Calculated properties

GGA-PBEsol run on palladium titanium telluride Pd2TiTe2 (P-4m2, no. 115) finished: formation energy = -0.5 eV per atom
r²SCAN run on Na2B2O3(OH)2 (C2) finished: formation energy = -2.0 eV per atom
r²SCAN run on PdGeS (R3) finished: formation energy = -0.5 eV per atom
vdW-DF-cx run on strontium calcium copper oxide SrCaCu2O4 (Amm2, no. 38) finished: formation energy = -1.8 eV per atom
r²SCAN run on VReO6 (R3) finished: formation energy = -2.0 eV per atom
r²SCAN run on Na3AsS4 (Pmn2_1, no. 31) finished: formation energy = -0.9 eV per atom
r²SCAN run on Li-Pb-Sn compound Li3PbSn2 (P4/mmm, no. 123) finished: formation energy = -0.3 eV per atom
GGA-PBEsol run on Ca-Pt-Al compound CaPt2Al2 (I4/mmm, no. 139) finished: formation energy = -1.0 eV per atom
r²SCAN run on cesium selenide CsSe (P6_3/m, no. 176) finished: formation energy = -1.1 eV per atom
r²SCAN run on ZrGeTe4 (Cmc2_1, no. 36) finished: formation energy = -0.6 eV per atom
r2SCAN+rVV10 run on galena (PbS) (Fm-3m, no. 225) finished: formation energy = -0.7 eV per atom; vs measured: formation enthalpy -100.4 kJ/mol (298 K)
r2SCAN+rVV10 run on cesium chromium fluoride CsCrF6 (R-3, no. 148) finished: formation energy = -2.8 eV per atom
r²SCAN run on potassium lithium niobium sulfide KLi2NbS4 (I-42m, no. 121) finished: formation energy = -1.4 eV per atom
r²SCAN run on Zr-Ir compound Zr7Ir3 (P4/mbm, no. 127) finished: formation energy = -0.6 eV per atom
r²SCAN run on manganese chromium sulfide MnCrS2 (Pmmn, no. 59) finished: formation energy = -0.9 eV per atom
r2SCAN+D4 run on Bi2Ti2S5 (P-3m1) finished: formation energy = -1.0 eV per atom
r2SCAN+rVV10 run on Ba3TiS5 (Pnma) finished: formation energy = -2.2 eV per atom
r²SCAN run on nickel beryllium boride Ni4BeB4 (C2/m, no. 12) finished: formation energy = -0.2 eV per atom
rev-vdW-DF2 run on lithium strontium nitride LiSrN (P4_2/mmc, no. 131) finished: formation energy = -0.6 eV per atom
r²SCAN run on KNO (P2_1/m, no. 11) finished: formation energy = -0.9 eV per atom
GGA-PBE run on Li-Ca-In compound LiCa2In (Fm-3m, no. 225) finished: formation energy = -0.3 eV per atom
r²SCAN run on Li-Pd-Al compound LiPdAl2 (Fm-3m, no. 225) finished: formation energy = -0.6 eV per atom
GGA-PBEsol run on Th-Ir-Be compound ThIr2Be2 (I4/mmm, no. 139) finished: formation energy = -0.7 eV per atom
GGA-PBEsol run on SrHg2Sn2 (I4/mmm) finished: formation energy = -0.4 eV per atom
r2SCAN+rVV10 run on lanthanum platinum iodide La2Pt2I (P6_3/mmc, no. 194) finished: formation energy = -1.2 eV per atom
r²SCAN run on La3WO9B (P6_3, no. 173) finished: formation energy = -3.3 eV per atom
PBE0 run on GeF3 (P2_1, no. 4) finished: formation energy = -2.4 eV per atom
r2SCAN+rVV10 run on InSCl (P2_1/m, no. 11) finished: formation energy = -1.0 eV per atom
r²SCAN run on CsAsF4 (Cc, no. 9) finished: formation energy = -2.6 eV per atom
r²SCAN run on Ga3AsS3 (Pmn2_1, no. 31) finished: formation energy = -0.7 eV per atom
r2SCAN+D4 run on Sb4Br3 (P-3, no. 147) finished: formation energy = -0.3 eV per atom
r2SCAN+U run on Na2CrH2F8 (C2/m) finished: formation energy = -2.5 eV per atom